Simulation summary

According to r2SCAN on r2SCAN+rVV10 geometries, a surface Ru atom (bonded to H and 9 Ru, and to C of the adsorbate; level with the adsorbate-free surface's top heavy atom; one of 3 alike) beside reacted (benzene)(1,3-cyclohexadiene)ruthenium (split into C12H13Ru (on Ru) and H (on Ru)) on bare (0001)-oriented ruthenium surface (surface coverage 0.99 nm⁻²) (remark: other products may be lower) has a ground-state q_Bader(Ru) of 0.02 e and a Bader charge of Ru with the core hole (hole charge included) of -0.26 e.